[r2SCAN molecular dynamics] initially clean Mo(110) with 1.2 H atoms added per nm², recoil ejection of MoH from the surface, kick along the outward normal to the group MoH as a whole with ligands that it shared with its neighbours, which has 10 Mo-Mo and 2 H-Mo bonds to the surface and whose Mo lies 1.11 Å below the highest atom, 0.84 nm² cell at 0 K, one trajectory after a recoil of 7.852 eV, the departing fragment being the kicked atoms with any ligands that hung on them, less any that have broken away: fragment magnetic moment from atomic-sphere integration, t = 13.99 fs = 0.00 μB, fragment magnetic moment from atomic-sphere integration, t = 27.19 fs = 2.20 μB, fragment magnetic moment from atomic-sphere integration, t = 44.79 fs = 3.26 μB, fragment magnetic moment from atomic-sphere integration, t = 62.39 fs = 3.74 μB, fragment magnetic moment from atomic-sphere integration, t = 82.19 fs = 4.14 μB, fragment magnetic moment from atomic-sphere integration, t = 108.59 fs = 4.34 μB
[r2SCAN molecular dynamics] amorphous HfO2, OH-terminated at 6.7 per nm², recoil ejection of Hf from the surface, kick along the outward normal to the Hf atom, which has 7 Hf-O bonds to the surface and lies 4.27 Å below the highest atom, 1.19 nm² cell at 0 K, one trajectory after a recoil of 27.55 eV, the departing fragment being the kicked atoms with any ligands that hung on them, less any that have broken away (remark: a learned potential made the glass): fragment magnetic moment from atomic-sphere integration, t = 221.8 fs = 0.08 μB, fragment magnetic moment from atomic-sphere integration, t = 248.8 fs = 0.10 μB
[r2SCAN molecular dynamics] chlorine-modified wurtzite ZnO(10-10) (formerly bare, O substituted by 2 Cl, 1.5 per nm²), recoil ejection of Zn from the surface, kick along the outward normal to the Zn atom, which has 2 Zn-O and 2 Zn-Cl bonds to the surface and lies 2.85 Å below the highest atom, 1.34 nm² cell at 0 K, one trajectory after a recoil of 13.85 eV, the departing fragment being the kicked atoms with any ligands that hung on them, less any that have broken away: fragment magnetic moment from atomic-sphere integration, t = 67.82 fs = 0.00 μB, fragment magnetic moment from atomic-sphere integration, t = 81.35 fs = 0.17 μB, fragment magnetic moment from atomic-sphere integration, t = 93.7 fs = 0.22 μB, fragment magnetic moment from atomic-sphere integration, t = 110.21 fs = 0.24 μB, fragment magnetic moment from atomic-sphere integration, t = 128.18 fs = 0.27 μB, fragment magnetic moment from atomic-sphere integration, t = 147.98 fs = 0.27 μB
[r2SCAN molecular dynamics] initially clean Al(111) with 4.8 H atoms added per nm², recoil ejection of AlH from the surface, kick along the outward normal to the group AlH as a whole, which has 3 Al-Al and 2 Al-H bonds to the surface and whose Al lies 1.49 Å below the highest atom, 0.83 nm² cell at 0 K, one trajectory after a recoil of 1.689 eV, the departing fragment being the kicked atoms with any ligands that hung on them, less any that have broken away: fragment magnetic moment from atomic-sphere integration, t = 16.19 fs = 0.00 μB, fragment magnetic moment from atomic-sphere integration, t = 40.39 fs = 0.00 μB, fragment magnetic moment from atomic-sphere integration, t = 79.67 fs = 0.00 μB, fragment magnetic moment from atomic-sphere integration, t = 148.91 fs = 0.00 μB
[r2SCAN molecular dynamics] surface of amorphous InGaZnO4, initially bare, with 7.7 HCl per nm² added, recoil ejection of ZnCl from the surface, kick along the outward normal to the group ZnCl as a whole with ligands that it shared with its neighbours, which has 1 Zn-O, 2 Zn-Cl and 1 Cl-Zn bonds to the surface and whose Zn lies 0.91 Å below the highest atom, 1.16 nm² cell at 0 K, one trajectory after a recoil of 5.208 eV, the departing fragment being the kicked atoms with any ligands that hung on them, less any that have broken away (remark: may be off, as the trajectory didn't conserve energy well; a learned potential made the glass): fragment magnetic moment from atomic-sphere integration, t = 17.8 fs = 0.00 μB, fragment magnetic moment from atomic-sphere integration, t = 35.8 fs = 0.00 μB, fragment magnetic moment from atomic-sphere integration, t = 59.8 fs = 0.00 μB, fragment magnetic moment from atomic-sphere integration, t = 89.8 fs = 0.00 μB, fragment magnetic moment from atomic-sphere integration, t = 130.3 fs = 0.00 μB, fragment magnetic moment from atomic-sphere integration, t = 173.8 fs = 0.00 μB
[r2SCAN molecular dynamics] α-Al2O3(1-102) fluorinated with 8.2 nm⁻² terminal F and 8.2 nm⁻² bridging F, recoil ejection of AlF from the surface, kick along the outward normal to the group AlF as a whole with ligands that it shared with its neighbours, which has 5 Al-O and 2 F-Al bonds to the surface and whose Al lies 3.19 Å below the highest atom, 1.22 nm² cell at 0 K, one trajectory after a recoil of 21.16 eV, the departing fragment being the kicked atoms with any ligands that hung on them, less any that have broken away: fragment magnetic moment from atomic-sphere integration, t = 5.82 fs = 0.00 μB, fragment magnetic moment from atomic-sphere integration, t = 12.35 fs = 0.00 μB, fragment magnetic moment from atomic-sphere integration, t = 20 fs = 0.00 μB, fragment magnetic moment from atomic-sphere integration, t = 28.07 fs = 0.00 μB, fragment magnetic moment from atomic-sphere integration, t = 37.5 fs = 0.00 μB, fragment magnetic moment from atomic-sphere integration, t = 47.71 fs = 0.00 μB
[r2SCAN molecular dynamics] initially clean W(110) with 21.2 H atoms added per nm², recoil ejection of W from the surface, kick along the outward normal to the W atom, which has 10 W-W and 4 W-H bonds to the surface and lies 1.21 Å below the highest atom, 0.85 nm² cell at 0 K, one trajectory after a recoil of 10.82 eV, the departing fragment being the kicked atoms with any ligands that hung on them, less any that have broken away: fragment magnetic moment from atomic-sphere integration, t = 16.19 fs = 0.00 μB, fragment magnetic moment from atomic-sphere integration, t = 33.79 fs = 1.35 μB, fragment magnetic moment from atomic-sphere integration, t = 51.39 fs = 2.53 μB, fragment magnetic moment from atomic-sphere integration, t = 73.39 fs = 3.02 μB, fragment magnetic moment from atomic-sphere integration, t = 99.79 fs = 3.01 μB, fragment magnetic moment from atomic-sphere integration, t = 137.19 fs = 2.63 μB